Calculated properties

Crystal  Case  Theory  Remark  d_min(Al–O) [Å]  Maximum Al–O bond length [Å]  Al(surface)-Cl(adsorbate) bond distance [Å]
bare α-Al2O3(0001)  surface Al atom (bonded to 3 O, and to Cl of the adsorbate; 0.4 Å above the adsorbate-free surface's top heavy atom) beside reacted WOCl4 (split into Cl2OW (on Al and O) and 2 × Cl (on Al)), coverage 0.73 per nm²  r2SCAN+rVV10  other products may be lower  1.70  1.85  2.19